transition-state theory on optB88-vdW//r²SCAN+rVV10 gives the reaction MoO2Cl2 → MoOCl2* + O* at a full inhibitor layer of ethanol (bound by EtOH → C2H5O* + ½ H2; 5.7 per nm²), less one molecule per cell, on clean Ru(0001) surface (lateral cell area 1.57 nm², under 10 Pa of gas) (remark: not checked against measurements; from a constrained structure, not a true saddle; its electronic state is in doubt; the adsorbed precursor is ionized, so this holds only at about one per cell; the inhibitors move aside, over an unknown barrier; the rate leaves out the wait in a deeper state, so may be far too fast; the top may be a constrained point on the way into the layer; with estimated vibrations) a log10(r_net / s⁻¹) per site at 250 °C, competing reactions neglected of 4.2, a log10(r_net / s⁻¹) per site at 400 °C, competing reactions neglected of 3.7 and a log10(r_net / s⁻¹) per site at 550 °C, competing reactions neglected of 0.9.
transition-state theory on HSE06-D3(BJ)//r²SCAN+rVV10 gives the reaction RuEt(CO)2* + H2 → RuH(CO)2* + C2H6 on methylated amorphous SiO2 (a model of SiOCH), with 2.8 Si-CH3 and 1.4 OH per nm², carrying the product of O-H* + RuCpEt(CO)2 → O-RuEt(CO)2* + CpH (lateral cell area 1.45 nm², under 10 Pa of gas) (remark: not checked against measurements; one patch of a glass that a learned potential made; the adsorbed molecule has a nearly broken bond; the slab may have a lower form) a log10(r_net / s⁻¹) per site at 150 °C, competing reactions neglected of 1.2, a log10(r_net / s⁻¹) per site at 250 °C, competing reactions neglected of 1.3, a log10(r_net / s⁻¹) per site at 350 °C, competing reactions neglected of 1.4 and a log10(r_net / s⁻¹) per site at 450 °C, competing reactions neglected of 1.4.
transition-state theory on optB88-vdW//r²SCAN+rVV10 predicts that the reaction Mo(C6H6)2 → Mo(C6H6)* + C6H6* on clean Co(0001) surface (lateral cell area 0.84 nm², under 10 Pa of gas) (remark: r2SCAN+rVV10 missed its lab check on sticking probabilities; a higher saddle may lie on the way; a structure isn't fully relaxed; crowded by its periodic images; the adsorbed molecule has a nearly broken bond; the saddle covers only part of the step; with estimated vibrations) has a log10(r_net / s⁻¹) per site at 150 °C, competing reactions neglected of 1.7, a log10(r_net / s⁻¹) per site at 250 °C, competing reactions neglected of 3.6, a log10(r_net / s⁻¹) per site at 350 °C, competing reactions neglected of 3.8 and a log10(r_net / s⁻¹) per site at 450 °C, competing reactions neglected of 3.4.
transition-state theory on optB88-vdW//r²SCAN+rVV10 gives the reaction [C2F3O2]* + Hf(NMe2)4 → NMe2* + [C2F3O2]Hf(NMe2)3 (Hf(NMe2)4 = tetrakis(dimethylamido)hafnium) at a full inhibitor layer of CF3COOH (bound by CF3COOH + NH2* → C2O2F3* + NH3; 3.4 per nm²), less one molecule per cell, on amorphous Si3N4 with 4.3 NH2 and 4.3 NH per nm² (1.16 nm² cell, gas at 10 Pa) (remark: not checked against measurements; an unconfirmed saddle; its edge-sharing tetrahedra may be unusually reactive; one patch of a glass that a learned potential made; the slab has a lower form; with estimated vibrations) a log10(r_net / s⁻¹) per site at 150 °C, competing reactions neglected of -19.8, a log10(r_net / s⁻¹) per site at 250 °C, competing reactions neglected of -17.1 and a log10(r_net / s⁻¹) per site at 350 °C, competing reactions neglected of -15.3.